DFT results

- Al9MgPd2 (I41/amd): r2SCAN interband ε2 (0.5 eV) 140, interband ε2 (0.75 eV) 114, interband ε2 (1 eV) 74, interband ε2 (1.25 eV) 59, interband ε2 (1.5 eV) 46, interband ε2 (2 eV) 31
- Bi3C2Sc9 (P-3m1): r2SCAN magnetic moment 0.00 μB per atom
- Fe4Ga8La (I4/mmm): r2SCAN resistivity times mean free path along worst axis 25.3 ×10⁻¹⁶ Ω m²
- Ag2F8PbRh (P2/m): r2SCAN sizes of spin moments (with spin-orbit coupling, Ag) 0.19 μB, sizes of spin moments (with spin-orbit coupling, Rh) 0.25 μB, net spin moment (with spin-orbit coupling) 0.96 μB per formula unit
- Cs3DyLa2Te6 (C2/m): r2SCAN+rVV10 nearest neighbours (Dy–Te) 3.11 Å, nearest neighbours (La–Te) 3.24 Å, nearest neighbours (Cs–Te) 3.77 Å
- C18La11Mn3 (R-3): r2SCAN electrons per atom (filled shells, La 5d) 1.8, band centre from the valence band top (filled shells, La 5d) -2.83 eV, electrons per atom (filled shells, La 4f) 0.2, band centre from the valence band top (filled shells, La 4f) -1.90 eV, electrons per atom (filled shells, Mn 3d) 5.8, band centre from the valence band top (filled shells, Mn 3d) -1.74 eV
- Ge3SnSr2 (Pnma): r2SCAN formation energy -0.52 eV per atom
- I4PdSn (C2/c): r2SCAN+rVV10 nearest neighbours (Pd–I) 2.63 Å, nearest neighbours (Sn–I) 3.05 Å